{"compound": "O₃SbSr", "space_group": "R-3", "method": "HSEsol", "formation energy [eV atom⁻¹]": -2.09}
{"compound": "In₂P₄SnZn", "space_group": "P-42m", "system": "temperature: 300", "method": "HSE06", "c-axis κ_l at room temperature obtained by solving the BTE at the HSE06 level [W m⁻¹ K⁻¹]": 44.55}
{"compound": "InNaSb₂", "space_group": "Aem2", "method": "r2SCAN+rVV10", "net magnetization [μB per atom]": 0.00}
{"compound": "O₄ScY", "space_group": "Cm", "method": "r2SCAN", "atomic volume [Å3/atom]": 11.7}
{"compound": "La₃NaO₄", "space_group": "Pm-3m", "method": "r2SCAN", "shear modulus of elasticity [GPa]": 60, "Young's modulus [GPa]": 156}
{"compound": "Nb₂Te₆Ti", "space_group": "R-3", "method": "vdW-DF-cx", "formation energy [eV atom⁻¹]": -0.52}
{"compound": "K₂O₁₂SrV₄", "space_group": "P4/nbm", "method": "r2SCAN", "ε_elec from r2SCAN": 3.08}
{"compound": "O₅Ti₂Y", "space_group": "Pmn2₁", "method": "r2SCAN+DMFT at 600 K with no U on the anions", "DMFT absorption onset (α = 5 μm⁻¹) in the insulating state [eV]": 5.2, "DMFT solar absorptance of an insulating film 200 nm thick [%]": 32, "DMFT-calculated linear absorption coefficient for 633 nm light [per μm]": 3.7, "reflectivity at 633 nm (DMFT) [%]": 12, "energy gap of the paramagnetic state in the DFT+DMFT calculation of optical properties [eV]": 1.2}